1. ordered Sn₀.₅Ge₀.₅ (R-3m), (11-20) slab, 6.6 Å film with H-terminated surfaces: r²SCAN IP 4.86 eV